Compound, Case, Method, Remark, Result
"substrate-free Hf0.5Zr0.5O2 film 8 cation layers thick, cut parallel to the (110) plane of the monoclinic P21/c crystal", "Hf and Zr in alternate planes, 2×1 cell, bare", r2SCAN+rVV10, not checked against measurements, average nearest-neighbour bond length in cation plane 7 starting from the higher-vacuum-level face 2.129 angstrom; average nearest-neighbour bond length in cation plane 8 starting from the higher-vacuum-level face 2.072 angstrom
the reaction MoBr4* + SiCl3* → MoBr3* + SiBrCl3* on Si-terminated tetragonal MoSi2(112), -, harmonic transition-state theory on r2SCAN+rVV10//rev-vdW-DF2, "the same calculation in rev-vdW-DF2 missed its lab check on barriers; close to its periodic image, so may depend on the cell's size; further bonds break past the saddle", "log10 of the forward reaction rate per site in s⁻¹ at unit coverages and 200 °C -6.5; log10 of the forward reaction rate per site in s⁻¹ at unit coverages and 300 °C -3.2; log10 of the forward reaction rate per site in s⁻¹ at unit coverages and 400 °C -0.9; lg(k_rev/s⁻¹) at 300 °C, site-normalised, unit coverages -6.7"